Calculated properties

[WC] ScPt2Zn3 (P6/mmm), +1% biaxial strain in the (0001) plane: density of electronic states g(E) within roughly 0.2 eV on either side of the Fermi level = 0.563 states/eV per atom, strain energy = 2.148 meV atom⁻¹, average in-plane stress (σxx + σyy)/2 (tensile > 0) = 1.994 GPa
[DFT (LDA)] RhIrSrSe₆ (P312): density of electronic states g(E) within roughly 0.2 eV on either side of the Fermi level = 0.394 states/eV per atom
[hybrid DFT (HSE06)] AuIn2 (Fm-3m), -0.5% biaxial strain in the (110) plane: density of electronic states g(E) within roughly 0.2 eV on either side of the Fermi level = 0.304 states/eV per atom, mean magnitude of the group velocity on the Fermi surface = 13.77 10⁵ m/s, strain energy = 0.318 meV atom⁻¹, average in-plane stress (σxx + σyy)/2 (tensile > 0) = -0.546 GPa
[DFT (PBEsol)] RhBaAs₂ (R-3m): density of electronic states g(E) within roughly 0.2 eV on either side of the Fermi level = 0.421 states/eV per atom, mean magnitude of the group velocity on the Fermi surface = 5.586 10⁵ m/s, isotropically averaged Drude plasma energy = 4.115 eV, in-plane Drude plasma frequency = 4.561 eV, intraband plasma frequency ωp (E ∥ c) = 3.031 eV, directionally averaged resistivity–mean free path product = 17.70 10⁻¹⁶ Ω m²
[hybrid DFT (HSE06)] Al₃Ir (P2/c) (remark: doubtful: differences from other cells or methods may come from unequal k-meshes, smearings or other settings): density of electronic states g(E) within roughly 0.2 eV on either side of the Fermi level = 0.233 states/eV per atom
[DFT (PBEsol)] FeCrTa₂ (Fm-3m), +1% biaxial strain parallel to (001): density of electronic states g(E) within roughly 0.2 eV on either side of the Fermi level = 0.511 states/eV per atom, mean magnitude of the group velocity on the Fermi surface = 2.920 10⁵ m/s, strain energy = 4.576 meV atom⁻¹, average in-plane stress (σxx + σyy)/2 (tensile > 0) = 5.141 GPa
[vdW-DF3-opt1] AgV₃ (Cmmm): density of electronic states g(E) within roughly 0.2 eV on either side of the Fermi level = 1.106 states/eV per atom, mean magnitude of the group velocity on the Fermi surface = 2.768 10⁵ m/s
[AM05] Co2NiGe2 (R3m), +1.6% uniaxial strain along [11-20], other dimensions held: density of electronic states g(E) within roughly 0.2 eV on either side of the Fermi level = 0.524 states/eV per atom
[AM05] Ni₂Rh₂AsP (P4mm): density of electronic states g(E) within roughly 0.2 eV on either side of the Fermi level = 0.154 states/eV per atom
[WC] CuGaGe (P4/nmm): density of electronic states g(E) within roughly 0.2 eV on either side of the Fermi level = 0.376 states/eV per atom
[WC] NbMoN (P31m): density of electronic states g(E) within roughly 0.2 eV on either side of the Fermi level = 0.636 states/eV per atom
[LAK] ScLaP (I4/mmm): density of electronic states g(E) within roughly 0.2 eV on either side of the Fermi level = 1.107 states/eV per atom
[rev-vdW-DF2] Ti₃C₂N (P-3m1), in the Zr₃C₂N lattice: density of electronic states g(E) within roughly 0.2 eV on either side of the Fermi level = 0.319 states/eV per atom
[LAK] SnPtPd₂ (P4/mmm), -1.5% biaxial strain parallel to (001) (remark: doubtful: the average over energy may be far from the value at the Fermi level itself, and can even change the other way): density of electronic states g(E) within roughly 0.2 eV on either side of the Fermi level = 0.315 states/eV per atom
[vdW-DF3-opt2] BaSrZnGa (R3m): density of electronic states g(E) within roughly 0.2 eV on either side of the Fermi level = 1.084 states/eV per atom, mean magnitude of the group velocity on the Fermi surface = 2.225 10⁵ m/s
[r²SCAN+SOC] Ti₃Hf₂N₄ (P-3m1): density of electronic states g(E) within roughly 0.2 eV on either side of the Fermi level = 0.419 states/eV per atom
[hybrid DFT (HSE06)] TaAlPt4 (F-43m): density of electronic states g(E) within roughly 0.2 eV on either side of the Fermi level = 0.395 states/eV per atom
[HISS] Sc₃S₂ (R-3m), -1.2% [0001] uniaxial strain: density of electronic states g(E) within roughly 0.2 eV on either side of the Fermi level = 0.534 states/eV per atom
[hybrid DFT (HSE06)] SnZnRh (F-43m), in the AgZnSn lattice: density of electronic states g(E) within roughly 0.2 eV on either side of the Fermi level = 0.472 states/eV per atom, mean magnitude of the group velocity on the Fermi surface = 9.328 10⁵ m/s
[vdW-DF3-opt2] 1T-TaSe2 (P-3m1): density of electronic states g(E) within roughly 0.2 eV on either side of the Fermi level = 0.512 states/eV per atom, mean magnitude of the group velocity on the Fermi surface = 5.354 10⁵ m/s
[r²SCAN+SOC] In₂AuAg (Amm2): density of electronic states g(E) within roughly 0.2 eV on either side of the Fermi level = 0.291 states/eV per atom
[mBEEF] Sn₄AuPd (P4/mmm): density of electronic states g(E) within roughly 0.2 eV on either side of the Fermi level = 0.378 states/eV per atom
[hybrid DFT (HSE06)] Ti₂BTe (R-3m), in the Hf₂BTe lattice: density of electronic states g(E) within roughly 0.2 eV on either side of the Fermi level = 0.555 states/eV per atom, mean magnitude of the group velocity on the Fermi surface = 3.854 10⁵ m/s
[DFT (LDA)] CdPd₅ (Cmmm): density of electronic states g(E) within roughly 0.2 eV on either side of the Fermi level = 1.168 states/eV per atom
[DFT (LDA)] Al₂Zn₄Ba₂SiGe (Amm2), -0.75% [001] uniaxial strain: density of electronic states g(E) within roughly 0.2 eV on either side of the Fermi level = 0.372 states/eV per atom, strain energy = 0.201 meV atom⁻¹, uniaxial tensile stress (negative in compression) = -0.500 GPa
[DFT (PBEsol)] Zr2RuRh (Fm-3m): density of electronic states g(E) within roughly 0.2 eV on either side of the Fermi level = 0.762 states/eV per atom, mean magnitude of the group velocity on the Fermi surface = 4.144 10⁵ m/s, shear modulus (VRH average) = 43.41 GPa, E_VRH = 121.0 GPa, elastic tensor component C11 = 226.9 GPa, elastic tensor component C12 = 170.3 GPa
[hybrid DFT (HSE06)] Zr₂MoN (Immm): density of electronic states g(E) within roughly 0.2 eV on either side of the Fermi level = 0.544 states/eV per atom, mean magnitude of the group velocity on the Fermi surface = 3.523 10⁵ m/s
[hybrid DFT (HSE06)] Au₂K (Imma): density of electronic states g(E) within roughly 0.2 eV on either side of the Fermi level = 0.203 states/eV per atom, shear modulus (VRH average) = 13.86 GPa, E_VRH = 37.25 GPa, Poisson's ratio from the Hill-averaged bulk and shear moduli = 0.344, vL (polycrystal) = 2.521 km/s, polycrystalline shear wave velocity = 1.229 km/s
[hybrid DFT (HSE06)] HfTaB4 (P6/mmm): density of electronic states g(E) within roughly 0.2 eV on either side of the Fermi level = 0.177 states/eV per atom
[rSCAN] CuO (P4₂/mmc), [100] axis strained by -2.4%, remaining dimensions unchanged: density of electronic states g(E) within roughly 0.2 eV on either side of the Fermi level = 0.553 states/eV per atom, mean magnitude of the group velocity on the Fermi surface = 2.968 10⁵ m/s
[hybrid DFT (HSE06)] NiNbGe (F-43m): density of electronic states g(E) within roughly 0.2 eV on either side of the Fermi level = 0.607 states/eV per atom, mean magnitude of the group velocity on the Fermi surface = 4.296 10⁵ m/s
[DFT (r2SCAN)] Cd₄AuZr (P6/mmm): density of electronic states g(E) within roughly 0.2 eV on either side of the Fermi level = 0.471 states/eV per atom